Task: estimate the RPBE-D3//r²SCAN+rVV10 result for SOCl2 adsorbed on amorphous SiO2 with 4.1 OH per nm² (coverage 0.69 per nm², intact) (remark: the same calculation in r2SCAN+rVV10 missed its lab check; one small patch, and a learned potential made the glass; the surface is metastable, as it has a lower form).
Answer: adsorption energy (negative if bound) -0.62 eV